Calculated properties

Formula  Symmetry  System  Functional  Volume [Å³ per atom]
TiPt₂Se₄Te₂  P-3m1  +2% [11-20] uniaxial strain  rVV10  24